Computed values

crystal	symmetry	system	method	result	experimental value
ordered InAs₀.₂Sb₀.₈	Imm2, orthorhombic	-	DFT-PBE	theoretical density 5.380 g/cc; mean nearest-neighbor separation 2.799 Å; cell parameter a 4.643 Å; lattice parameter b 23.16 Å; unit-cell edge length c 6.523 Å; ⟨d⟩ from the In site to its 4 NNs 2.836 Å	-
ordered HfS₀.₅Se₀.₅Te	C2/m, monoclinic	-	DFT-PBE	theoretical density 7.103 g/cc; mean nearest-neighbor separation 2.701 Å; cell parameter a 13.38 Å; lattice parameter b 7.714 Å; unit-cell edge length c 8.178 Å; angle between the a and c axes of the conventional cell 126.7 °	-
InAlO₃	R32, rhombohedral	R32 atomic arrangement with 12% mixed pairs	DFT-PBE	theoretical density 5.752 g/cc; mean nearest-neighbor separation 1.981 Å; cell parameter a 5.170 Å; unit-cell edge length c 28.41 Å	-
Bi₃InGa₂N₆	P3m1, trigonal	-	DFT-PBEsol	theoretical density 8.263 g/cc; mean nearest-neighbor separation 2.123 Å; cell parameter a 3.430 Å; unit-cell edge length c 19.04 Å; ⟨d⟩ from the Bi site to its 4 NNs 2.362 Å	-
Co₂B	I4/mcm, tetragonal	-	DFT (LDA)	theoretical density 8.721 g/cc; mean nearest-neighbor separation 2.082 Å; cell parameter a 4.872 Å; unit-cell edge length c 4.129 Å; ⟨d⟩ from the Co site to its 15 NNs 2.410 Å	density = 8.05 g/cm³ (tetragonal), a = 5.01, c = 4.21 Å (CuAl2 type (C16))
NbWCN	Fdd2	-	DFT (LDA)	theoretical density 12.17 g/cc; mean nearest-neighbor separation 2.169 Å; cell parameter a 5.794 Å; lattice parameter b 11.31 Å; unit-cell edge length c 10.09 Å	-
ZrPdGe₂	Pmc2₁, orthorhombic	-	DFT-PBEsol	theoretical density 8.230 g/cc; mean nearest-neighbor separation 2.598 Å; cell parameter a 3.090 Å; lattice parameter b 7.032 Å; unit-cell edge length c 6.369 Å; ⟨d⟩ from the Pd site to its 6 NNs 2.594 Å	-
TaOS	Cmmm	-	DFT-PBE	theoretical density 8.129 g/cc; mean nearest-neighbor separation 2.191 Å; cell parameter a 6.786 Å; lattice parameter b 8.592 Å; unit-cell edge length c 3.209 Å; ⟨d⟩ from the S site to its 3 NNs 2.445 Å	-
GaVCGe	P3m1	at 1.5 GPa	DFT-PBEsol	theoretical density 5.580 g/cc; mean nearest-neighbor separation 2.097 Å	-
ordered Sn₂.₅Ge₀.₅C₂	R3m, rhombohedral	-	r2SCAN+rVV10	theoretical density 6.581 g/cc; mean nearest-neighbor separation 2.226 Å; cell parameter a 3.671 Å; unit-cell edge length c 46.32 Å; mean first-shell distance at the Sn site 2.219 Å	-
FePt	R-3m, rhombohedral	-	DFT-PBEsol	theoretical density 15.32 g/cc; mean nearest-neighbor separation 2.666 Å; cell parameter a 2.692 Å; unit-cell edge length c 13.00 Å; ⟨d⟩ from the Fe site to its 12 NNs 2.679 Å	FePt (P4/mmm): density = 15.5 g/cm³ (equiatomic permanent-magnet alloy)
Ga₂InN₃	Immm, orthorhombic	-	DFT-PBE	theoretical density 7.508 g/cc; mean nearest-neighbor separation 2.139 Å; cell parameter a 3.115 Å; lattice parameter b 4.470 Å; unit-cell edge length c 9.415 Å; ⟨d⟩ from the Ga site to its 6 NNs 2.188 Å	-